Formula & System & Functional & Remark & d_SAM (top uncoated-surface atom to top adsorbate atom, excl. H) [angstrom] \\
\hline
bare Ag(111) substrate & ordered monolayer of the phosphonic acid C11H25O3P (R-PO(OH)2 → RPO3H* + ½ H2, R = undecyl), molecular coverage 4.63 nm⁻², 1 per periodic cell & rev-vdW-DF2 & this kind of calculation missed its lab check & 14.5 \\
bare Cu(100) substrate & ordered monolayer of the thiol C6HF5S (R-SH → RS* + ½ H2, R = pentafluorophenyl), molecular coverage 3.94 nm⁻², 2 per periodic cell & rev-vdW-DF2 & this kind of calculation missed its lab check; without the metal adatoms that real thiolates bind & 7.4 \\
bare WC(0001), ending in W & ordered monolayer of the thiol C6H6S (R-SH → RS* + ½ H2, R = phenyl), molecular coverage 4.55 nm⁻², 2 per periodic cell & rev-vdW-DF2 & this kind of calculation missed its lab check & 6.3 \\
bare θ-TaN(0001), ending in Ta & ordered monolayer of the thiol C10H5F17S (R-SH → RS* + ½ H2, R = 1H,1H,2H,2H-perfluorodecyl), 3.36 molecules per nm², 1 per cell & rev-vdW-DF2 & this kind of calculation missed its lab check & 13.4 \\